polar o-phase (Pca21) HfO2 (111) film with 5 layers of metal ions and vacuum on both sides, polarization along c, 1 Cl⁻ adsorbed on the positive surface and 1 H⁺ on the negative surface per 45 Å² cell by r2SCAN+rVV10 (remark: not checked against measurements) -> change from the bulk in the spacing between cation layers 1 and 2 (counted from the polarization's positive face) 0.0 %, change from the bulk in the spacing between cation layers 2 and 3 (counted from the polarization's positive face) -0.2 %, change from the bulk in the spacing between cation layers 3 and 4 (counted from the polarization's positive face) 0.1 %, change from the bulk in the spacing between cation layers 4 and 5 (counted from the polarization's positive face) -0.4 %
RhAl(110)/Pca2_1-Hf0.5Zr0.5O2(001)/RhAl(110) heterostructure under short-circuit boundary conditions, 8 cation planes thick, ordered alloy, CsCl-type RhAl strained to fit the film, abrupt single-domain model, polarization counted from cubic fluorite, polarized from bottom to top, with one O moved from the film's outermost layer into the electrode at the bottom interface, one per 79 Å², neutral cell, planes counted from the interface that the polarization points away from by r2SCAN+rVV10 (remark: not checked against measurements; an electrode reconstructed) -> mean cation Bader charge in cation plane 7 2.66 e, mean cation Bader charge in cation plane 8 2.41 e
CH3NH adsorbed on the (110) facet of Al3Ta with Al as the terminating layer by r2SCAN+rVV10//rev-vdW-DF2 (remark: the same calculation in rev-vdW-DF2 missed its lab check) -> formation energy (against CH4(g), NH3(g) and H2(g)) -0.24 eV
freestanding (001)-oriented tetragonal Hf0.5Zr0.5O2 (P42/nmc) thin film with a thickness of 6 cation layers, indexed on a 3.6 × 3.6 × 5.2 Å cell, Hf and Zr in alternate planes, at +3% biaxial strain, bare, held to its symmetry by r2SCAN on r2SCAN+rVV10 geometries (remark: not checked against measurements; keeps its phase only while its symmetry is held) -> surface energy (mean of both faces, relative to the equally strained crystal) 1.4 J/m2, energy relative to the bulk monoclinic (P21/c) phase without strain 606.0 meV per cation, magnitude of the difference between its faces' vacuum levels 0.00 eV
benzaldehyde adsorbed on α-cristobalite SiO2(101) with 2.4 OSiMe3 and 2.4 OH per nm², molecular adsorption, coverage 0.61 nm⁻² by r2SCAN+rVV10 (remark: distant slab atoms move, so it may depend on the cell's size; one of several forms of this termination; at best metastable, as a reacted form is lower in r2SCAN+rVV10) -> shortest hydrogen bond (O-H···O, from the surface's H to the acceptor) 1.67 Å, largest change in C-O bond length on adsorption 0.016 Å, largest change in C-C bond length on adsorption -0.013 Å
Zr-substituted perovskite BaTiO3 (3 Zr on Ti sites per 8 formula units), Cm structure, one quasi-random supercell, no external stress, pseudo-cubic axes a, b, c from shortest to longest by DFT-LDA (remark: not checked against measurements; includes local shifts around the defects) -> mean polar displacement of Ti along a 0.048 Å, mean polar displacement of Ti along b 0.118 Å, mean polar displacement of Ti along c 0.118 Å
a-TiO2 (4.1 OH/nm²), reaction O-[C3H9Si]* + Ru(EtCp)2 → O-Ru(EtCp)* + [C3H9Si]EtCp (Ru(EtCp)2 = bis(ethylcyclopentadienyl)ruthenium) at a full inhibitor layer of (dimethylamino)trimethylsilane (bound by SiMe3(NMe2) + H* → SiC3H9* + C2H7N; 3.4 per nm²), surface cell area 1.46 nm² by HSE06-D3(BJ)//r2SCAN+rVV10 (remark: not checked against measurements; a higher saddle may lie on the way; one patch of a glass that a learned potential made) -> transition-state energy (relative to the separated reactants) 3.65 eV, activation barrier (from the adsorbed state) 4.43 eV
hydrogen-free silicon oxycarbide glass with 9 atomic percent carbon (simulated as Si42C10O64), reaction Si-O + H2O → Si-OH + H-O of one molecule with one Si-O bond, single typical site: bond length 1.61 Å, Si under attack with 4 O neighbors, departing O with 2 Si neighbors and a bond angle of 129° by PBE0-D3(BJ) on r2SCAN+rVV10 geometries (remark: the glass is a bond-switching model; the attacked bond doesn't fully break) -> computed gap of the cell at Γ (at the transition state) 6.84 eV, computed gap of the cell at Γ (in the product) 6.82 eV
aqueous-phase In–O bond scission via O-attack of NH2OH on the In2O3 model cluster In(OH)2(H2O)-OIn(OH)2(H2O), pathway with the entering group first bound to the metal, at 1 M etchant with 3 more explicit waters by PBE0-D3(BJ)/SMD//B3LYP-D4 (remark: this method missed its lab check; the change with temperature is unreliable; the metal has fewer neighbors than in many solids, so may react far more easily than its film; the metal may hold too few waters; ωB97M-V's barriers on metals are below measured ones; forms with a further bridge, which can be much lower, were left out) -> log10 of the Eyring rate per bond in s⁻¹ (80 °C, 1 mol/L of etchant) 6.0
the gas-phase dissociative ionization e⁻ + IrCl2Br → IrCl2⁺ + Br + 2 e⁻ by r2SCAN-D4//ωB97X-D3(BJ) (remark: not checked against measurements) -> thermochemical threshold energy at 0 K 12.01 eV
the aqueous cleavage of the Si-H bond of Si(OH)2F-H by HF, 3 further explicit waters, etchant at 1 mol/L, associative path by ωB97M-V/SMD//B3LYP-D4 (remark: this method missed its lab check) -> Gibbs energy of the reactant complex relative to the separated reactants (25 °C) 18.2 kJ/mol, Gibbs energy of the first transition state relative to the separated reactants (Si-F forms and 2 H transfers, 25 °C) 33.5 kJ/mol, Gibbs energy of the intermediate relative to the separated reactants (adduct, 25 °C) 21.5 kJ/mol, Gibbs energy of the second transition state relative to the separated reactants (Si-H breaks and H transfer, 25 °C) 71.2 kJ/mol, Gibbs energy of the product complex relative to the separated reactants (25 °C) -80.9 kJ/mol
the gas-phase dissociation TiCl4(PH3)⁺ (in loosely held pieces) → TiCl4⁺ + PH3 by ωB97M-V//ωB97X-D3(BJ) (remark: not checked against measurements; DFT may falsely share the charge between the ion's pieces) -> dissociation energy at 0 K 2.12 eV
amorphous InGaZnO4 cooled from the melt at 270 K/ps, O atom (neighbours Ga at 1.87 Å (which has 4 O), Ga at 1.88 Å (4 O), Zn at 2.01 Å (3 O); 2.83 Å from the defect) at an O vacancy (charge +1; the missing O was bonded to 1 In and 3 Zn; nearest metals In at 1.6 Å, Zn at 1.9 Å, Zn at 2.3 Å, Zn at 2.4 Å and Ga at 3.6 Å) by HSE06 on r2SCAN geometries (remark: a learned potential made the glass; this form is never the stable one in HSE06) -> net s spin on the atom (in its PAW sphere) 0.005 electrons, net p spin on the atom (in its PAW sphere) 0.060 electrons
amorphous oxide with a metal composition of In:Ga:Zn = 5:1:6, Zn atom (bonded to 4 O; 2.41 Å from the defect) at interstitial H (charge -1; as a hydroxyl; nearest metals Zn at 2.4 Å, Zn at 2.5 Å, In at 2.7 Å, Zn at 2.9 Å and Zn at 3.3 Å) by HSE06 on r2SCAN geometries (remark: such values missed their lab check; a learned potential made the glass; it may ionize in a larger cell; metals trap two of the electrons, and in HSE06 such forms are almost never as stable as charge +1) -> quadrupole coupling C_Q of ⁶⁷Zn 18.4 MHz
clean (110)-oriented NiAl surface, surface Ni atom (bonded to 6 Al and 4 Ni, and to Ta of the adsorbate; 0.1 Å below the adsorbate-free surface's top heavy atom) beside intact adsorbed TaF5, at a coverage of 1.08/nm² by r2SCAN on r2SCAN+rVV10 geometries -> Bader charge of Ni (ground state) -2.02 e, Bader charge of Ni (with the core hole, counting its charge) -1.32 e
3-layer stack of WSi2N4 in AbBcBbA BcCaCcB AbBcBbA stacking, stacking listed bottom to top, anions in uppercase by r2SCAN+rVV10 -> lattice constant (fixed at the lone layer's) 2.895 Å